Ga2Mn6N in P4/mmm | r2SCAN meta-GGA | spontaneous volume magnetostriction ω_s relative to the non-magnetic state: 27.55 % | magnetic deformation proxy: 7.71 %